First-principles data

phonons alone in r²SCAN, at 300 K predicts that Si4Th3 (Immm, no. 71) has a mean free path of electrons at 300 K in r2SCAN of 6.0 nm. phonons alone in r²SCAN, at 300 K gives Ba2CdMg3 (R-3m, no. 166) a mean free path of electrons at 300 K in r2SCAN of 2.2 nm.